DFT results

r2SCAN gives Mg2VN3 (Cmc21) a powder SHG coefficient of 12.0 pm/V, a maximum second-order NLO coefficient d for co-polarized fundamental and SH waves of 25.4 pm/V and a Miller coefficient of 0.116 pm/V.
r2SCAN predicts that Zn3B7O13Cl (R3c) has a powder SHG coefficient of 0.68 pm/V, a maximum second-order NLO coefficient d for co-polarized fundamental and SH waves of 0.95 pm/V and a Miller coefficient of 0.074 pm/V.